r2SCAN with HSE06 band edges predicts that Mg-site Mn in ordered Mg0.125Zn0.875Se (space group F-43m, cubic) (ordered alloy) (remark: a further charge may be stable; this method missed its lab check) has an only stable charge of 0.00 e.
HSE06 ΔSCF on r2SCAN geometries gives a Ga atom (with a share of the trapped electrons; neighbours O at 1.88, 1.89 and 1.95 Å; nearest metal Ga at 2.41 Å; 2.83 Å from the defect) at interstitial H (charge -1; as a hydroxyl; nearest metals Ga at 2.4 Å, Ga at 2.6 Å, Ga at 2.8 Å, Ga at 2.8 Å and Ga at 2.9 Å) in amorphous-phase Ga2O3 (remark: not checked against measurements; a learned potential made the glass; metals trap two of the electrons; without the cell's charged background, about 0.2 eV higher per unit of positive charge) a core-level Ga 2p binding-energy shift (relative to its element's mean in the defect-free film) of -0.27 eV.
DFT-r2SCAN gives an O atom (bonded to 2 In, 1 Ga and 1 Zn; 3.25 Å from the defect) at interstitial H (charge -1; as a hydroxyl; nearest metals Ga at 2.3 Å, Ga at 2.6 Å, Zn at 2.6 Å, Ga at 2.7 Å and In at 2.9 Å) in amorphous InGaZnO_x (In/Ga/Zn molar ratio 3/2/1) (remark: such values missed their lab check; a learned potential made the glass; it may ionize in a larger cell; metals trap two of the electrons, and in HSE06 such forms are almost never as stable as charge +1) a quadrupole coupling C_Q of ¹⁷O of 3.75 MHz and a field-gradient asymmetry η of 0.53.
PBEsol ΔSCF on r2SCAN+rVV10 geometries gives an S atom (bonded to H and C, and to 2 Ta of the surface) of intact adsorbed EtSH on clean Ta(110) (adsorbed at a surface density of 0.81 × 10¹⁴ per cm²) (remark: not checked against measurements; at best metastable, as a reacted form is lower) a core-level S 2p3/2 binding-energy shift (relative to S bonded to H and C in gaseous EtSH, after adding the adsorbate-free surface's work function) of -0.55 eV.
r2SCAN molecular dynamics gives the recoil ejection of Ga(NH2) from the surface of GaN(10-10) with one NH2 on each top Ga and one H on each top N (Ga(NH2) with 3 Ga-N bonds to the surface given a translational kick straight out along the normal, its Ga starting 2.47 Å under the highest atom, in a 0.99 nm² cell at 0 K) (remark: not checked against measurements) an outward kinetic energy left to the Ga(NH2) once it has escaped (estimated after a recoil of 13.35 eV) of 1.28 eV.
PBEsol ΔSCF on r2SCAN geometries gives the vacancy-H pair (V_Te–H_i) in zinc blende cadmium(II) telluride (charge +1, atom: Cd with 1 H at 1.95 Å and 3 Te at 2.84 to 2.96 Å, 1.9 Å from the defect) (remark: such values missed their lab check, which had only other elements) a core-level Cd 3d binding-energy shift (relative to the perfect crystal) of 0.37 eV.
ωB97M-V//ωB97X-D3(BJ) gives the protonolysis reaction RuF5 + (CH3)2NNH2 → Ru(CH3N(CH3)NH)F4 + HF in the gas phase (remark: this method missed its lab check on activation energies) an activation enthalpy at 298 K (from separated reactants, doublet path) of -156.1 kJ/mol.
DFT-HSE06 predicts that Ga on Al's site next to interstitial O in alpha-Al2O3 (space group R-3c) (charge -1, spin 1/2, about C1 symmetry, nucleus: O with 3 Al at 1.81 to 1.96 Å and 1 Ga at 1.91 Å, 3.86 Å from the atom with the most spin) (remark: this charge is never the stable one) has an isotropic ¹⁷O hyperfine coupling a of -28.2 MHz, an axial ¹⁷O hyperfine coupling b (A∥ = a + 2b) of -8.03 MHz, a quadrupole coupling eQVzz/h of ¹⁷O of -2.53 MHz, a field-gradient asymmetry η of 0.86, a net spin on the atom (in its Voronoi cell) of 0.043 electrons and a net s spin on the atom (in its PAW sphere) of 0.003 electrons.
ωB97M-V//ωB97X-D3(BJ) predicts that the gas-phase protolysis WBr3I2 + HI → WBr2I3 + HBr (remark: this method missed its lab check on activation energies; strong spin-orbit coupling is left out) has an activation enthalpy at 298 K (from separated reactants, doublet path) of 25.9 kJ/mol.
PBEsol on HSE06 geometries gives the Zr-Zr pair (Zr_Hf–Zr_Hf) in ferroelectric orthorhombic hafnium(IV) oxide (charge -1, spin 1/2, about C1 symmetry, nucleus: Hf with 7 O at 2.05 to 2.21 Å, 3.4 Å from the atom with the most spin) (remark: hardly checked against measurements for such a metal; the electron may be partly the host's own; the isotropic part lacks core polarization) an isotropic ¹⁷⁷Hf hyperfine coupling a of -3.60 MHz and an axial ¹⁷⁷Hf hyperfine coupling b (A∥ = a + 2b) of 1.26 MHz.
LAK on r2SCAN geometries predicts that a Zn atom (neighbours O at 1.87 and 1.90 Å; nearest metal Zn at 2.64 Å; 2.28 Å from the defect) with the most spin in its sphere at an O vacancy holding one H (charge 0; as H on metal; the missing O was bonded to 1 In and 3 Zn; nearest metals Zn at 2.0 Å, Zn at 2.3 Å, Zn at 2.3 Å, In at 2.4 Å and Zn at 2.7 Å) in amorphous In-Zn-O with In:Zn = 1:2 (remark: not checked against measurements; a learned potential made the glass; it may ionize in a larger cell; the isotropic part lacks core polarization; this form is never the stable one in HSE06) has an isotropic ⁶⁷Zn hyperfine coupling of 303 MHz, a principal ⁶⁷Zn hyperfine value (smallest in size) of 289 MHz, a principal ⁶⁷Zn hyperfine value (middle in size) of 296 MHz and a principal ⁶⁷Zn hyperfine value (largest in size) of 322 MHz.
r2SCAN with HSE06 band edges predicts that Mn on Sr's site in cubic SrTiO3 (space group Pm-3m) (remark: a further charge may be stable; this method missed its lab check) has a highest stable charge of 2 e and a lowest stable charge of 0.00 e.